Computed values

Calculations on neutral Cu_Au (11-fold site) in Al2Au7Cu (I4/mmm, no. 139) (30-atom host supercell, chemical potentials taken from the elemental phases) with r2SCAN+D3(BJ) yield a formation energy of 0.4 eV. Calculations on the (110) surface plane of AuCuLa2 (Pmn2_1, no. 31) (7.9 Å thick film) with r2SCAN+rVV10 yield a surface energy of 1.1 J/m2. With HSE06+D3(BJ), we obtain for neutral Sb_i in SbTe2Ti2 (R-3m, no. 166) (35-atom supercell) a density of states within about 0.4 eV of the Fermi level of 0.477 states/eV per atom. Calculations on MgCoAs (Pnma) with LDA yield a density of states within about 0.4 eV of the Fermi level of 0.612 states/eV per atom. With PBEsol, we obtain for the (101) surface plane of Cs2Ga3 (I4/mmm, no. 139) (5.8 Å thick film) an ionization energy of 1.6 eV. Calculations on WCo3Ni4 (I4/mmm) with r2SCAN yield a density of states within about 0.4 eV of the Fermi level of 0.793 states/eV per atom, a spin polarisation near the Fermi level of -42.57 % and a largest spin moment on one atom of 2.078 μB. In experiments on SnS (Pnma), the ionisation energy is 4.71 eV (single crystal, 300 K, XPS). With HISS, we obtain for the (010) surface of SnS (P212121) (8.9 Å film) an ionization energy of 5.3 eV. Calculations on dihafnium sulfide (Hf2S) (P-3m1, no. 164) with r2SCAN+SOC yield a density of states within about 0.2 eV of the Fermi level of 0.256 states/eV per atom and a mean Fermi velocity of 4.892 10⁵ m/s. Measurements on MgAl2O4 (spinel, Fd-3m) find a density of 3.55 g/cm³. With r2SCAN, we obtain for magnesium aluminium oxide (MgAl2O4) (R3m, no. 160) a lattice constant a of 5.689 Å, a lattice constant c of 14.06 Å, a density of 3.598 g/cm³, a mean distance to the nearest neighbour of 1.862 Å and a mean distance from Al to its 4 nearest neighbours of 1.878 Å. Calculations on the (010) surface of RbHgF2Br (P21/m) (4.8 Å film) with LDA yield a calculated smallest direct gap of 2.614 eV. With DD-r2SCANH, we obtain for SSe2Zn3 (Cm, no. 8) a calculated widest gap near the Fermi level of 3.079 eV and a calculated gap between filled and empty levels of 3.079 eV. Calculations on Cu2HfPt2Zr7 (Cm, no. 8) with PBEsol (remark: doubtful: the cells may differ in a second way, such as a distortion that only some of them made, so their differences needn't come from the stated change) yield an energy of mixing from Hf4PtCu and Zr4PtCu in the Cmmm structure of -1.561 meV/atom. Calculations on Ge2Hf2NbTa (Immm, no. 71) with r2SCAN yield a lattice constant a of 3.823 Å, a lattice constant b of 3.880 Å, a lattice constant c of 14.75 Å, a density of 11.78 g/cm³, a mean distance to the nearest neighbour of 2.750 Å and a shortest distance between two atoms of 2.724 Å. Calculations on Au_Pd (next to 4 Pd and 8 Pt) in IrPd3Pt4 (C2/m, no. 12) (sublattice concentration 1/12) with BEEF-vdW (remark: doubtful: it includes the strain energy of another functional's geometry) yield a substitution energy of 0.2 eV. With PBEsol, we obtain for Ni_Co in olivine-type cobalt(III) phosphate (Ni doping level: 25%) (remark: not the ground state; doubtful: the moment doesn't fit the electron count, so bands are partly filled on this k-mesh) a net spin moment of the cell of 12.43 μB and a largest spin moment on one atom of 2.854 μB. Calculations on Ag_Rh (site 1 of 2) in CoLa8Rh5 (I-4, no. 82) (sublattice concentration 1/10) with PBEsol+DMFT yield a largest lasting moment of a d shell in the paramagnet of 0.128 μB and a largest instantaneous moment of a d shell of 1.423 μB.